{"compound": "isolated Be⁰–Cr⁰ atom pair", "system": "unrestricted formalism, lowest electronic state obtained", "method": "scalar-relativistic CCSD(T)", "remark": "unlike r2SCAN's", "N↑ − N↓ at 0.125 Å separation": 2, "N↑ − N↓ at 0.15 Å separation": 2, "N↑ − N↓ at 0.2 Å separation": 2, "N↑ − N↓ at 0.25 Å separation": 2, "N↑ − N↓ at 0.3 Å separation": 2, "N↑ − N↓ at 0.4 Å separation": 2}
{"compound": "isolated Be⁰–Ar⁰ atom pair", "system": "unrestricted formalism, lowest electronic state obtained", "method": "scalar-relativistic r²SCAN", "N↑ − N↓ at 1.3 Å separation": 0.00, "N↑ − N↓ at 1.4 Å separation": 0.00, "N↑ − N↓ at 1.5 Å separation": 0.00, "N↑ − N↓ at 1.6 Å separation": 0.00, "N↑ − N↓ at 1.8 Å separation": 0.00, "N↑ − N↓ at 2 Å separation": 0.00}
{"compound": "isolated Cr⁰–Ag⁰ atom pair", "system": "unrestricted formalism, lowest electronic state obtained", "method": "scalar-relativistic r²SCAN", "N↑ − N↓ at 0.3 Å separation": 1, "N↑ − N↓ at 0.35 Å separation": 3, "N↑ − N↓ at 0.4 Å separation": 3, "N↑ − N↓ at 0.45 Å separation": 3, "N↑ − N↓ at 0.5 Å separation": 3, "N↑ − N↓ at 0.6 Å separation": 1}
{"compound": "isolated Y⁰–I⁰ atom pair", "system": "unrestricted formalism, lowest electronic state obtained", "method": "scalar-relativistic r²SCAN", "remark": "spin-contaminated, so the true ground state's may differ", "N↑ − N↓ at 1.3 Å separation": 2, "N↑ − N↓ at 1.4 Å separation": 2}
{"compound": "isolated Co⁰–Au⁰ atom pair", "system": "unrestricted formalism, lowest electronic state obtained", "method": "scalar-relativistic MP2", "remark": "unlike r2SCAN's", "N↑ − N↓ at 1 Å separation": 0.00, "N↑ − N↓ at 1.1 Å separation": 4, "N↑ − N↓ at 1.2 Å separation": 0.00, "N↑ − N↓ at 1.4 Å separation": 4}
{"compound": "isolated F⁰–Mn⁰ atom pair", "system": "unrestricted formalism, lowest electronic state obtained", "method": "scalar-relativistic r²SCAN", "N↑ − N↓ at 0.125 Å separation": 2, "N↑ − N↓ at 0.2 Å separation": 2, "N↑ − N↓ at 0.25 Å separation": 2, "N↑ − N↓ at 0.3 Å separation": 2, "N↑ − N↓ at 0.35 Å separation": 2, "N↑ − N↓ at 0.4 Å separation": 4}
{"compound": "neutral Fe atom interacting with a second neutral Fe atom in vacuum", "system": "unrestricted formalism, lowest electronic state obtained", "method": "scalar-relativistic r²SCAN", "N↑ − N↓ at 0.6 Å separation": 4, "N↑ − N↓ at 0.7 Å separation": 4, "N↑ − N↓ at 0.8 Å separation": 4, "N↑ − N↓ at 0.9 Å separation": 2, "N↑ − N↓ at 1 Å separation": 2, "N↑ − N↓ at 1.1 Å separation": 2}
{"compound": "isolated Al⁰–Cd⁰ atom pair", "system": "unrestricted formalism, lowest electronic state obtained", "method": "scalar-relativistic PBE0", "remark": "unlike r2SCAN's", "N↑ − N↓ at 1.5 Å separation": 1}
{"compound": "isolated B⁰–Ar⁰ atom pair", "system": "unrestricted formalism, lowest electronic state obtained", "method": "scalar-relativistic r²SCAN", "N↑ − N↓ at 0.07 Å separation": 5, "N↑ − N↓ at 0.1 Å separation": 3, "N↑ − N↓ at 0.125 Å separation": 3, "N↑ − N↓ at 0.15 Å separation": 3, "N↑ − N↓ at 0.2 Å separation": 3, "N↑ − N↓ at 0.25 Å separation": 3}
{"compound": "isolated Co⁰–Hg⁰ atom pair", "system": "unrestricted formalism, lowest electronic state obtained", "method": "scalar-relativistic Hartree-Fock", "remark": "unlike r2SCAN's", "N↑ − N↓ at 1 Å separation": 5, "N↑ − N↓ at 1.1 Å separation": 5, "N↑ − N↓ at 1.2 Å separation": 5, "N↑ − N↓ at 1.3 Å separation": 5, "N↑ − N↓ at 1.4 Å separation": 5, "N↑ − N↓ at 1.5 Å separation": 5}
{"compound": "isolated Sn⁰–Ba⁰ atom pair", "system": "unrestricted formalism, lowest electronic state obtained", "method": "scalar-relativistic Hartree-Fock", "remark": "unlike r2SCAN's", "N↑ − N↓ at 0.35 Å separation": 2, "N↑ − N↓ at 0.6 Å separation": 4, "N↑ − N↓ at 2.4 Å separation": 2, "N↑ − N↓ at 2.6 Å separation": 4}
{"compound": "isolated Zn⁰–Lu⁰ atom pair", "system": "unrestricted formalism, lowest electronic state obtained", "method": "scalar-relativistic r²SCAN", "N↑ − N↓ at 0.8 Å separation": 3, "N↑ − N↓ at 0.9 Å separation": 3, "N↑ − N↓ at 1 Å separation": 3, "N↑ − N↓ at 1.1 Å separation": 3, "N↑ − N↓ at 1.2 Å separation": 3, "N↑ − N↓ at 1.3 Å separation": 3}
{"compound": "isolated Tc⁰–Sb⁰ atom pair", "system": "unrestricted formalism, lowest electronic state obtained", "method": "scalar-relativistic r²SCAN", "N↑ − N↓ at 0.8 Å separation": 0.00, "N↑ − N↓ at 0.9 Å separation": 0.00, "N↑ − N↓ at 1 Å separation": 2, "N↑ − N↓ at 1.1 Å separation": 2, "N↑ − N↓ at 1.2 Å separation": 2, "N↑ − N↓ at 1.3 Å separation": 0.00}
{"compound": "isolated Mo⁰–Sb⁰ atom pair", "system": "unrestricted formalism, lowest electronic state obtained", "method": "scalar-relativistic Hartree-Fock", "remark": "unlike r2SCAN's", "N↑ − N↓ at 0.4 Å separation": 3, "N↑ − N↓ at 0.45 Å separation": 3, "N↑ − N↓ at 1.4 Å separation": 5, "N↑ − N↓ at 1.5 Å separation": 5, "N↑ − N↓ at 1.6 Å separation": 5}
{"compound": "isolated Mg⁰–Pd⁰ atom pair", "system": "unrestricted formalism, lowest electronic state obtained", "method": "scalar-relativistic MP2", "remark": "unlike r2SCAN's", "N↑ − N↓ at 0.45 Å separation": 0.00}
{"compound": "isolated Ga⁰–Rh⁰ atom pair", "system": "unrestricted formalism, lowest electronic state obtained", "method": "scalar-relativistic r²SCAN", "N↑ − N↓ at 1.4 Å separation": 0.00, "N↑ − N↓ at 1.5 Å separation": 0.00, "N↑ − N↓ at 1.6 Å separation": 0.00, "N↑ − N↓ at 1.8 Å separation": 0.00, "N↑ − N↓ at 2 Å separation": 0.00}